Calculated properties

LiCuAl2Se4(101) (space group P2221)
functional: band alignment (HSE06, as a correction to r²SCAN+rVV10)
remark: from the mean of two faces 0.9 eV apart; about 0.4 eV more on a face of like energy
band-edge overpotential for oxygen evolution χ(O₂) at pH 7 (HSE06): 0.63 eV

ScAl7P8 (space group P3m1), (10-10) surface, against: water
functional: band alignment (HSE06, as a correction to r²SCAN+rVV10)
remark: about 0.5 eV less on a face of like energy
band-edge overpotential for oxygen evolution χ(O₂) at pH 7 (HSE06): 1.11 eV